DFT results

r2SCAN+rVV10 predicts that BMe3 adsorbed on bare α-Al2O3(0001) (coverage 0.73 per nm², intact) (remark: not checked against measurements) has an adsorption energy (negative if bound) of -0.92 eV.

scalar-relativistic r2SCAN predicts that the titanium–nickel neutral-atom pair in isolation (lowest electronic state found, positive if the Ni end is positive) has a dipole moment function μ(R) at R = 0.5 Å of -1.08 D, a dipole moment function μ(R) at R = 0.6 Å of -3.07 D, a dipole moment function μ(R) at R = 0.7 Å of -3.79 D, a dipole moment function μ(R) at R = 0.8 Å of -4.18 D, a dipole moment function μ(R) at R = 0.9 Å of -3.65 D and a dipole moment function μ(R) at R = 1 Å of -3.88 D.

B2GP-PLYP-D3(BJ)//ωB97X-D3(BJ) predicts that gaseous Hf(OMe)2 (name: dimethoxohafnium) (remark: not checked against measurements) has a vertical ionization energy of 6.60 eV, an adiabatic ionization energy (AIE) of 6.15 eV, an adiabatic electron affinity (EA_a) of 0.10 eV and a VDE of the anion of 0.29 eV.

r2SCAN-D4//PBE0-D3(BJ) predicts that the gas-phase reaction MgCp2(C2H4) → MgCp2 + C2H4 (remark: not checked against measurements; a ligand is only loosely held) has a BDE at 298 K of 4.1 kJ/mol.

ωB97M-V/C-PCM//B3LYP-D4 predicts that the aqueous cleavage of the Si-O bond of Si(OH)2(O⁻)-OSiH3 (a cluster model of SiO2 in an alkali) by water (helped by H3PO4) (3 further explicit waters, etchant at 1 mol/L, an alternative to the lowest path found, associative path) (remark: this method missed its lab check) has a ΔG‡(25 °C, largest rise from reactants or any earlier minimum) of 65.5 kJ/mol.

r2SCAN with semicore states gives a Ga atom (bonded to 5 O at 1.90 to 2.07 Å) in glassy Ga2O3 (defect-free, quenched sample 1) (remark: such values missed their lab check; a learned potential made the glass) a nuclear quadrupole coupling constant C_Q of ⁷¹Ga of 6.9 MHz.

r2SCAN predicts that Ta in Im-3m (in biaxial tension in (100), equal strains in the plane, free along its normal) has a ρv² of the softest acoustic branch as q → 0 (ε_biaxial = 3.5%) of 16.4 GPa.

rev-vdW-DF2 gives SiFCH3* dissociation to CH3* + SiF* on Mo3Si(110)-Si (remark: not checked against measurements) a ΔEr (each adsorbed species calculated separately) of 0.15 eV.

PBE0-D3(BJ)//ωB97X-D3(BJ) predicts that electron-impact cracking of RuHF2 gas to RuHF⁺ + F + 2e⁻ (remark: not checked against measurements) has an Eth (thermochemical, 0 K) of 13.66 eV.

PBE0-D3(BJ)/SMD//B3LYP-D4 with no outer waters predicts that the reaction [Cu(C6H4O2)(H2O)2] + C6H4O2²⁻ ⇌ [Cu(C6H4O2)2]²⁻ + 2 H2O in aqueous solution (ligand, in any protonation state: catecholate) (remark: the same calculation in ωB97M-V/SMD missed its lab check; the method's mean absolute error on like measurements is 8.8 log units; a ligand is largely a radical, so the oxidation state is only formal) has a base-10 logarithm of the binding constant K at 25 °C of 28.7.

LAK on r2SCAN geometries gives an In atom (bonded to 5 O; 3.91 Å from the defect) at interstitial H (charge +1; as a hydroxyl; nearest metals Zn at 2.5 Å, In at 2.5 Å, Zn at 2.7 Å, In at 2.8 Å and Ga at 3.5 Å) in amorphous InGaZnO_x (In/Ga/Zn molar ratio 3/1/2) (remark: such values missed their lab check, which had only other elements; a learned potential made the glass; includes a lasting rearrangement of the glass) a ¹¹⁵In quadrupolar coupling constant C_Q of 161 MHz.

r2SCAN+rVV10 gives the band of the antisymmetric Si-H stretch of SiH3 bonded to Si (one mode per cell) at the reacting site after the step Si2H6(g) → SiH3* + SiH3* (at neighbouring atoms of two dimers in one row (bare Si and bare Ge)) on H/Si(001)-(2×1) (fully covered apart from the reacting sites) (2.4 nm² cell) (remark: the product may have lower forms) an ω_harm of 2210 1/cm, an anharmonic frequency (Morse estimate) of 2133 1/cm and a harmonic frequency of the deuterated isotopologue (D replacing H) of 1597 1/cm.

rev-vdW-DF2//r2SCAN+rVV10 predicts that (1-ethyl-1,4-cyclohexadiene)(ethylbenzene)ruthenium adsorbed on a full inhibitor layer of 3-hexyne (bound by hexyne → C6H9* + ½ H2; 3.2 per nm²) on clean (0001) surface of ruthenium (1.57 nm² cell) (remark: not checked against measurements) has an E_ads of the molecule (negative = bound) of -0.67 eV.

r2SCAN gives a tungsten-on-zinc substitution in zinc-blende ZnSe (remark: the spin is unsure) an unpaired electron count at charge +2 of 2 and a W site-projected magnetic moment inside the PAW augmentation sphere, defect charge +2 of 1.61 μB.

r2SCAN predicts that an In atom (bonded to 5 O; 3.73 Å from the defect) at an O vacancy (charge 0; the missing O was bonded to 2 In and 1 Ga; nearest metals In at 1.7 Å, In at 1.8 Å, Ga at 2.2 Å, Ga at 2.9 Å and In at 3.4 Å) in low-density a-InGaZnO4 model with ρ = 5.24 g·cm⁻³ (remark: not checked against measurements; a learned potential made the glass; with the core hole its sign may differ) has an In 1s binding energy shift without final-state effects, relative to the In average in the defect-free film of 0.08 eV and an initial-state In 1s core-level binding energy shift relative to the same atom in the defect-free structure of -0.25 eV.

ωB97M-V//ωB97X-D3(BJ) predicts that the gas-phase fragmentation of the CrCl anion to Cl⁻ and neutral Cr (remark: not checked against measurements; a ground state's spin is unsure) has a 0 K dissociation energy of 1.38 eV.

rev-vdW-DF2 predicts that CHCHCHCHCHO adsorbed on the Cu(111) surface has a shortest C-Cu distance (adsorbate C, surface Cu) of 1.97 Å, a shortest O-Cu distance (adsorbate O, surface Cu) of 2.02 Å, a maximum C-C bond length within the adsorbate of 1.44 Å and an adsorbate C–O bond length of 1.28 Å.

LDA predicts that orthorhombic Pca2_1 Hf0.5Zr0.5O2:Mg (3.12% of cation sites) with compensating vacancies on 1.56% and additional uncompensated vacancies on 3.12% of the O sites (stress-free, one quasi-random Zr16Hf15MgO61 cell, single domain, axis 1 the long one and 3 along the polarization as counted from fluorite) (remark: not checked against measurements) has an e33 of -1.54 C/m², an e31 of -0.58 C/m², an e32 of -1.17 C/m², an e15 of 0.04 C/m² and an e24 of 0.92 C/m².

rev-vdW-DF2 predicts that a single Zn-for-Si substitution in the terminating Si plane of IrSi(011) (axes b < a < c) has a Δz of Zn from the topmost clean-surface atoms (positive outward) of 0.24 Å, a Zn displacement from the ideal lattice site of 0.27 Å, a r(Zn–nearest Ir) of 2.55 Å, a r(Zn–nearest Si) of 2.65 Å, a net Bader charge of Zn of 0.40 e and a maximum atomic displacement d_max in the host of 0.22 Å.

r2SCAN gives a Ga atom (bonded to 4 O; 3.24 Å from the defect) at an O vacancy holding one H (charge -1; as H on metal; the missing O was bonded to 2 Ga and 1 Zn; nearest metals Zn at 1.2 Å, Ga at 1.8 Å, Ga at 2.2 Å, Zn at 3.1 Å and Zn at 3.6 Å) in amorphous InGaZnO_x (In/Ga/Zn molar ratio 1/3/2) (remark: not checked against measurements; a learned potential made the glass; metals trap two of the electrons, and in HSE06 such forms are almost never as stable as charge +1; includes a lasting rearrangement of the glass; without the cell's charged background, about 0.2 eV higher per unit of positive charge; with the core hole its sign may differ) a Ga 1s binding energy shift without final-state effects, relative to the Ga average in the defect-free film of -0.10 eV and an initial-state Ga 1s core-level binding energy shift relative to the same atom in the defect-free structure of 0.05 eV.

harmonic transition-state theory on rev-vdW-DF2 predicts that the reaction CH3F* → CH3* + F* on Ru/Si-terminated CsCl-type RuSi(110) (remark: this method missed its lab check on barriers) has a log10 of the forward rate constant in s⁻¹ at 200 °C of 2.5, a log10 of the forward rate constant in s⁻¹ at 300 °C of 4.3, a log10 of the forward rate constant in s⁻¹ at 400 °C of 5.6, a log10(k_rev/s⁻¹) at 300 °C, per site at unit coverages of -4.8 and a base-10 logarithm of the reactive sticking coefficient at 300 °C of -8.4.

DD-r2SCAN predicts that a chlorine-on-carbon substitution in 4H-silicon carbide in P63mc, No. 186 (on the hexagonal site of C, net spin 0 μB at charge +1 and 1 μB at charge 0) (remark: the spin is unsure) has a total mass-weighted distortion ΔQ (+1/0) of 1.53 amu^½ Å and a maximum atomic displacement between charge states +1 and 0 of 0.26 Å.

rev-vdW-DF2 gives 2,2,6,6-tetramethyl-3,5-heptanedione (enol) adsorbed on TiN(111), with a full layer of O in the places of the next N, and H on one O in three (coverage 0.62 per nm², intact) (remark: not checked against measurements; an idealized termination) an adsorption energy (negative if bound) of -1.12 eV.

r2SCAN molecular dynamics gives a primary O recoil in magnesium oxide in Fm-3m, No. 225 (bonded to 6 Mg, 184-atom cell at 0 K, kicked about 3° off [100], 3° from pointing at a bonded neighbour, on a line that passes 0.1 Å from the Mg atom 2.1 Å ahead) a maximum displacement of the primary knock-on atom after a recoil of 11.9 eV of 0.87 Å, a maximum displacement of the primary knock-on atom after a recoil of 20.6 eV of 1.00 Å, a maximum displacement of the primary knock-on atom after a recoil of 29.7 eV of 1.10 Å, a maximum displacement of the primary knock-on atom after a recoil of 42.8 eV of 1.20 Å, a maximum displacement of the primary knock-on atom after a recoil of 61.6 eV of 1.31 Å and a maximum displacement of the primary knock-on atom after a recoil of 74 eV of 1.37 Å.